DFT results

Task: estimate the r²SCAN on HSE06 geometries result for the Ga_Si–Sn_Si center in diamond cubic silicon [Fd-3m] (charge 0, spin 1/2, about C3v symmetry, nucleus: Si with 4 Si at 2.35 to 2.36 Å, 5.94 Å from the atom with the most spin, mean of 3 alike) (remark: probably depends on the cell's size).
Answer: integrated spin magnetization in the atom's Voronoi volume 0.011 electrons

Q: What does r²SCAN on HSE06 geometries give for a Co_Si center in 4H-silicon carbide (4H polytype, charge -1, spin 2, on the hexagonal site of Si, about Cs symmetry, nucleus: C with 4 Si at 1.88 to 1.89 Å, 4.77 Å from the atom with the most spin, mean of 2 alike) (remark: the ground state is unsure)?
A: The integrated spin magnetization in the atom's Voronoi volume is 0.016 electrons.

Task: estimate the PBEsol on HSE06 geometries result for a Nb_Si center in low quartz (silicon dioxide) (charge -1, spin 1, about C2 symmetry, nucleus: Nb with 4 O at 1.97 to 2.02 Å, part of the defect and with the most spin).
Answer: integrated spin magnetization in the atom's Voronoi volume 1.435 electrons

Task: estimate the HSE06 result for F on O's site in HfO2 [Pca21] (charge 0, spin 1/2, on the O site with 3 Hf at a mean 2.10 Å, about C1 symmetry, nucleus: Hf with 7 O at 2.07 to 2.19 Å, 3.3 Å from the atom with the most spin) (remark: this charge is never the stable one; the electron may be partly the host's own).
Answer: integrated spin magnetization in the atom's Voronoi volume 0.070 electrons, spin-up minus spin-down p occupation in the atom's PAW sphere 0.001 electrons and atomic d spin population ρd (PAW sphere) 0.058 electrons